First-principles data

optB88-vdW//rev-vdW-DF2 gives Zn(iPr-amd)(C2H5) adsorbed on Cu(111) (iPr-amd: N,N'-diisopropylacetamidinate) (remark: the same calculation in rev-vdW-DF2 missed its lab check on binding energies; some starts fell apart, so it may be short-lived) a harmonic ΔG$_{ads}$ at 200 °C, 10 Pa of -0.10 eV, a harmonic ΔG$_{ads}$ at 300 °C, 10 Pa of 0.22 eV and a harmonic ΔG$_{ads}$ at 400 °C, 10 Pa of 0.55 eV.